First-principles data

Q: What does r2SCAN+rVV10 give for interstitial H near the interface of amorphous Al2O3 on SnO(001) (0.4 Å inside a-Al2O3 from interface 1, coordinated by 1 O (q = +1) or 1 Sn (q = -1)) (remark: one site in one model; one charge is only metastable; its depth differs with its charge; the same calculation in HSE06 missed its lab check)?
A: The ε(+1/-1) − E_VBM, SnO is 0.51 eV.